ωB97M-V//ωB97X-D3(BJ) gives the gas-phase dissociative electron attachment e⁻ + CF3CH2I → CH2ICF2⁻ (as loosely held pieces) + F (parent molecule: 1,1,1-trifluoro-2-iodoethane) (remark: not checked against measurements) a thermochemical threshold at 0 K of 1.68 eV. a mean-field microkinetic model on r2SCAN+rVV10//rev-vdW-DF2 (worse than guessing on published processes) gives thermal ALD, film: NbSi2, starting surface: NbSi2(10-12), Si-terminated, pulse sequence: NbI5, SiCl4, H2 (doses: 10 Pa for 2 s then 100 Pa for 10 s then 100 Pa for 10 s, with 5 s purges) (remark: this model missed its lab check; saturation is unsure, as dense layers rebuild the surface; etching; that may be false, as this functional puts deposition too far uphill; the amount may depend on the film's assumed reach) a net Nb gain per ALD cycle at a substrate temperature of 300 °C of -5.0 atoms/nm², a net Si gain per ALD cycle at a substrate temperature of 300 °C of -10 atoms/nm², a net Nb gain per ALD cycle at a substrate temperature of 400 °C of -5.0 atoms/nm² and a net Si gain per ALD cycle at a substrate temperature of 400 °C of -10 atoms/nm². hybrid DFT (HSE06) gives Mn replacing Si (MnSi) in beta-Si3N4 (P6_3/m) (charge +1, spin 1, about Cs symmetry, nucleus: N with 1 Mn at 1.74 Å and 2 Si at 1.78 Å, 1.74 Å from the atom with the most spin) a ¹⁴N isotropic hyperfine coupling constant of -6.63 MHz, a ¹⁴N anisotropic hyperfine constant b (A∥ = a + 2b) of 1.83 MHz, a quadrupolar coupling constant C_Q for nitrogen-14 of 1.05 MHz, a quadrupole asymmetry parameter of 0.21, a net spin within the atom's Voronoi cell of -0.123 electrons and a PAW-sphere s spin population of the atom of -0.007 electrons. transition-state theory on rev-vdW-DF2//r2SCAN+rVV10 predicts that the reaction MoOCl4 → MoOCl3* + Cl* on Cu(111) (clean surface) (supercell area 0.88 nm², p_gas = 10 Pa) (remark: this method missed its lab check on sticking probabilities) has an E_a(from adsorbed state, 250 °C) in the Arrhenius rate law of 0.34 eV, a log10 of the forward rate constant from the adsorbed state (s⁻¹) at 250 °C of 9.6, a log10 of the backward rate constant (s⁻¹) at 250 °C of 8.8 and a log10 of the forward turnover frequency in s⁻¹ at 250 °C, neglecting the reverse reaction of 4.2. DFT (r2SCAN) gives an interstitial O2 molecule in amorphous Ga-Zn oxide (Ga:Zn = 2:1) (at a site beside a void where it rests at charge 0 as a triplet O2 molecule, with O bonded to no metal, and O bonded to no metal) (remark: a learned potential made the glass; not checked against measurements, and a related check on crystals missed; one site in one model) a correlation energy U including structural relaxation of 0.34 eV. RPBE ΔSCF on r2SCAN+rVV10 geometries predicts that a C atom (bonded to O and Mo, and to 3 Mo of the surface; C-O 1.25 Å, C-Mo 2.26 Å, C-surface Mo 2.07 to 2.62 Å) of intact adsorbed Mo(CO)6 on bare Mo(110) (coverage 0.89 per nm²) (remark: not checked against measurements; partly dissociated, with a bond stretched by over 18%) has a C 1s core-level shift (work function of the adsorbate-free surface added) with respect to C bound to O and Mo in gaseous molybdenum hexacarbonyl of -3.69 eV. PBE0-D3(BJ)//ωB97X-D3(BJ) predicts that gaseous AlMe2(NMe3) (name: dimethyl(trimethylamine)aluminium) (remark: not checked against measurements) has a vertical ionisation energy (VIE) of 5.68 eV, an adiabatic IP of 4.70 eV, an adiabatic electron affinity of 0.05 eV and a vertical electron detachment energy of the anion of 0.58 eV. DLPNO-CCSD(T)/CBS//B3LYP-D4 plus ωB97M-V/SMD solvation predicts that the aqueous cleavage of the Si-H bond of SiH(SiH3)2-H (a cluster model of silicon) by two HF (associative mechanism, 3 additional explicit waters, preformed etchant complex at 1 mol/L) (remark: this method missed its lab check; in ωB97M-V/SMD it lies below a neighboring minimum, so is no barrier from that side) has a Gibbs energy change from the separated reactants to transition state 2 (Si–H bond scission accompanied by hydrogen transfer) at 25 °C of 103.9 kJ/mol. r2SCAN+rVV10 predicts that wurtzite Al0.67Sc0.33N with Ge on 18.8% of the cation sites and compensating vacancies on 6.25% of the cation sites (stress-free, one quasi-random Al20Sc16Ge9N48 cell, lowest unconstrained path found for polarization reversal in 48 formula units) (remark: not checked against measurements) has a transition-state energy for polarization switching, relative to the initial polar state of 51.8 meV per formula unit. hybrid DFT (HSE06) gives an O vacancy holding one H (charge 0; as H on metal; the missing O was bonded to 1 Ga and 2 Zn; nearest metals Ga at 1.7 Å, Zn at 1.8 Å, Zn at 1.8 Å, In at 3.1 Å and Zn at 3.5 Å) in a-InGaZnO4 (low density, 5.24 g/cc) (remark: not checked against measurements; a learned potential made the glass; it may ionize in a larger cell) an energy measured from the midpoint of the two neighbouring charge states' energies (never thermodynamically stable if positive) of 1.16 eV. r2SCAN+rVV10 predicts that the reaction Br* + H* → HBr(g) (recombinative desorption) at an atom of a step's edge and a top atom bonded to it (C-Br and Si-H) on otherwise H-terminated 4H-SiC(0001) with bilayer steps (lateral cell area of 2.62 nm²) (remark: this method missed its lab check on barriers; a spin crossing wasn't calculated; a structure isn't fully relaxed; its electronic state is in doubt) has an energy barrier of 2.22 eV. r2SCAN+rVV10 gives the reaction Si2H6(g) → SiH3* + SiH3* (dissociative adsorption; the two halves go to the two atoms of one dimer) at whichever two nearby dimer atoms give the lowest path (bare Si and bare Si) on clean Ge(001)-2×1, with its top layer of Si (2.56 nm² cell) a Si-Si distance at the transition state (a bond that the reaction forms, shorter of two) of 2.54 Å, a Si-Si distance at the transition state (a bond that the reaction forms, longer of two) of 2.83 Å, a d(Si–Si) at the TS (bond cleaved) of 2.53 Å and a lower limit of the transition-state imaginary frequency of 216 cm⁻¹. one-shot HSE06 on r2SCAN+rVV10 orbitals and geometries gives a free-standing (111) slab of monoclinic (P21/c) ZrO2 with 5 cation layers (adsorbate-free) (remark: this method missed its lab check; the k-mesh can miss a band edge) a mean bulk-based ionization potential (IP) of the top and bottom surfaces of 7.93 eV. r2SCAN+rVV10 gives tetragonal (P42/nmc) Hf0.5Zr0.5O2 doped with 9.38 at.% Ce (cation basis) (zero external stress, random alloy modelled by one Zr15Hf14Ce3O64 SQS) an effective coordination number of cerium of 7.7, a mean bond length at Ce sites of 2.301 Å, an effective coordination number of hafnium of 6.5, a mean bond length at Hf sites of 2.138 Å, an effective coordination number of zirconium of 6.8 and a mean bond length at Zr sites of 2.163 Å. DFT (r2SCAN) predicts that a Zn atom (neighbours O at 1.97, 1.98, 1.99 and 2.00 Å; nearest metal Zn at 2.74 Å; 4.61 Å from the defect) at an O vacancy (charge +1; the missing O was bonded to 1 Ga and 2 Zn; nearest metals Ga at 1.8 Å, Zn at 1.9 Å, Zn at 2.0 Å, Zn at 3.2 Å and Ga at 3.2 Å) in a-GaZnO (Ga:Zn = 1:5) (remark: not checked against measurements; a learned potential made the glass; the isotropic part lacks core polarization; this form is never the stable one in HSE06) has an a_iso(⁶⁷Zn) of 10.9 MHz, a ⁶⁷Zn hyperfine principal value (smallest in magnitude) of 9.8 MHz, a principal ⁶⁷Zn hyperfine coupling constant of intermediate magnitude of 10.0 MHz and a ⁶⁷Zn HFC tensor principal value of greatest magnitude of 12.8 MHz. r2SCAN+rVV10 + harmonic transition-state theory on rescaled r2SCAN geometries and vibrations predicts that O migration by the interstitial mechanism in TaN (P-62m) (on the way O takes a site of N and pushes that atom out, in the fastest direction, along [001], under 1 bar each of H2O and H2, as if the solution stayed dilute and no compound formed) (remark: not checked against measurements; a lower path may have been missed; beyond the dilute limit, so only a formal value) has a base-10 logarithm of the permeability in atoms per meter per second at 100 °C of -44.8, a base-10 logarithm of the permeability in atoms per meter per second at 400 °C of -15.5 and a base-10 logarithm of the permeability in atoms per meter per second at 800 °C of -1.8. DFT (r2SCAN) predicts that F replacing O (FO) in polar orthorhombic HfO2 (Pca2_1) (at the O site with 3 Hf neighbors (average distance 2.10 Å), spin moment 1 μB in the 0 charge state and 0 μB in the -1 charge state, with the 0 charge state in a metastable structure) (remark: one charge is never the lowest (negative U); such energies were too low in their lab check) has a vertical photoionisation energy for electron release from charge state -1 of 1.63 eV and an E_em^vert (h⁺ capture, initial q = -1) of 3.31 eV. r2SCAN+rVV10 gives the etch step XeF2(g) → F (on 3 Ag) + XeF (on 2 Ag) (XeF2 breaking its Xe-F bond) on clean Ag(111) slab (A = 1.15 nm² per surface cell) a ZPE(product) − ZPE(separated reactants) of -0.02 eV. r2SCAN+rVV10 gives rock-salt AlN doped with 33.3 at.% Cr (cation basis) (zero external stress, random alloy modelled by one Al32Cr16N48 SQS) (remark: an electronic state is unsure) an average Bader charge per Al atom of 2.54 e, an average Bader charge per Cr atom of 1.63 e and an average Bader charge per N atom of -2.24 e. rev-vdW-DF2 gives the reaction Hf(N(CH3)2)4* → Hf(CH3NCH2)(N(CH3)2)3* + H* on Hf/N-terminated HfN(100) (remark: this method missed its lab check; the program warned about an electronic state; the barrier may be too low, as DFT didn't follow the whole path) a reaction barrier measured from the adsorbed reactant of 0.41 eV and an E_TS relative to the gas-phase reactant of -2.76 eV. r2SCAN-D4//ωB97X-D3(BJ) predicts that the electron-induced cleavage of a free Ru(C2H4)(CO)4 molecule into neutral Ru(CO)4, the C2H4⁺ fragment ion and 2 outgoing electrons (remark: not checked against measurements) has a thermochemical threshold at 0 K of 11.42 eV. PBE0-D3(BJ)/SMD//B3LYP-D4 with no outer waters gives the aqueous complexation equilibrium Ag(NH2OH)(H2O)3⁺ + NH2OH = Ag(NH2OH)2(H2O)⁺ + 2 H2O (ligand, in any protonation state: hydroxylamine) (remark: the same calculation in ωB97M-V/SMD missed its lab check; the method's mean absolute error on like measurements is 8.8 log units) a binding constant expressed as log10 K at 25 °C of 5.0. r2SCAN on r2SCAN+rVV10 geometries predicts that a C atom (bonded to 2 F and C, and to Si of the surface) of intact adsorbed hexafluorobutadiene on clean (001) face of TiSi2 in the C54 structure (coverage 0.64 × 10¹⁴ cm⁻²) (remark: the thin slab distorts; the surface is metastable, as it has a lower form; at best metastable, as a reacted form is lower) has a ground-state Bader charge of C of 0.53 e, a net Bader charge of the core-ionized carbon atom, core-hole charge included of -0.12 e and a ΔN_Bader of the adsorbate (core-hole state minus ground state, overestimates charge transfer) of 0.86. r2SCAN + Boltzmann transport with a constant mean free path predicts that ZrNiBi (F-43m) (at the r2SCAN equilibrium geometry) (remark: not checked against measurements) has an orbital MR (B ⊥ I, Bλ = 100 T nm, three-axis average) of 0.65 %, an orbital MR (B ⊥ I, Bλ = 1000 T nm, three-axis average) of 11 %, an orbital LMR at B × MFP = 100 T nm (mean of three axes) of 0.45 % and an orbital LMR at B × MFP = 1000 T nm (mean of three axes) of 5.5 %.